DFT results

MACE-MPA-0 (machine-learned potential) gives strontium stannate (SrSnO$_3$) [#127] (+0.8% biaxial strain in the (001) plane) a total energy per atom referenced to zero strain of 1.340 meV per atom and a mean biaxial stress (tension positive) of 1.937 GPa.
MACE-MPA-0+D3(BJ) (machine-learned potential) predicts that ordered SnSe$_{1.25}$S$_{0.75}$ [#8] (+4.5% uniaxial strain along [001], other dimensions held) has a total energy per atom referenced to zero strain of 3.772 meV per atom and a tension-positive uniaxial stress of 1.072 GPa.
EAM (force field) gives Co$_5$Fe$_6$Ni [#65] (+1% biaxial strain in the (001) plane) a total energy per atom referenced to zero strain of 0.823 meV per atom and a mean biaxial stress (tension positive) of 1.188 GPa.
DFT (PBEsol) gives Ca3PSb [Pmm2] (-2.25% biaxial strain in the (010) plane, other dimensions held) a total energy per atom referenced to zero strain of 7.285 meV per atom and a mean biaxial stress (tension positive) of -1.529 GPa.
DFT (PBE) predicts that NiPtSi$_2$ [#26] (-2.4% biaxial strain in the (100) plane, other dimensions held) (remark: doubtful) has a total energy per atom referenced to zero strain of 20.14 meV per atom.
MACE-MPA-0 (machine-learned potential) gives C$_6$Si$_5$Sn [#156] (+1.2% biaxial strain in the (0001) plane) a total energy per atom referenced to zero strain of 4.600 meV per atom and a mean biaxial stress (tension positive) of 5.312 GPa.
DFT (PBE) gives Na2CO3 [P63/mmc] (+4.5% biaxial strain in the (0001) plane) a total energy per atom referenced to zero strain of 16.72 meV per atom and a mean biaxial stress (tension positive) of 4.547 GPa.
DFT-LDA gives ordered Ga$_{0.5}$Al$_{0.5}$P [#160] (-2.25% biaxial strain in the (11-20) plane) a total energy per atom referenced to zero strain of 12.12 meV per atom and a mean biaxial stress (tension positive) of -4.321 GPa.